DFT results

DFT (r2SCAN) run on hexagonal lanthanum sesquioxide, interstitial H (H_i), defect charge of +1 (remark: such values missed their lab check) finished: initial-state O 1s BE shift vs. pristine bulk (one atom, 1.0 Å from defect center) = 1.93 eV, initial-state O 1s BE shift vs. pristine bulk (one atom, 2.0 Å from defect center) = 0.28 eV, O 1s binding-energy shift from the defect-free crystal in the initial-state approximation (average of 2 atoms 2.9 Å from the defect center) = 0.13 eV, O 1s binding-energy shift from the defect-free crystal in the initial-state approximation (average of 2 atoms 3.5 Å from the defect center) = 0.14 eV, O 1s binding-energy shift from the defect-free crystal in the initial-state approximation (average of 2 atoms 3.6 Å from the defect center) = 0.12 eV, initial-state O 1s BE shift vs. pristine bulk (one atom, 3.9 Å from defect center) = 0.17 eV
DFT (r2SCAN) run on hafnium(IV) silicate (I4_1/amd), H–H defect pair (H_i–H_i), defect charge of -2 (remark: such values missed their lab check) finished: O 1s binding-energy shift from the defect-free crystal in the initial-state approximation (average of 2 atoms 1.9 Å from the defect center) = -1.39 eV, O 1s binding-energy shift from the defect-free crystal in the initial-state approximation (average of 2 atoms 2.5 Å from the defect center) = -0.92 eV, O 1s binding-energy shift from the defect-free crystal in the initial-state approximation (average of 2 atoms 2.6 Å from the defect center) = -1.23 eV, O 1s binding-energy shift from the defect-free crystal in the initial-state approximation (average of 2 atoms 3.1 Å from the defect center) = -0.77 eV, O 1s binding-energy shift from the defect-free crystal in the initial-state approximation (average of 2 atoms 3.2 Å from the defect center) = -0.71 eV